crystal  space group  functional  computed Eg [eV]
CoAlTe  No. 12  r2SCAN+rVV10  0.15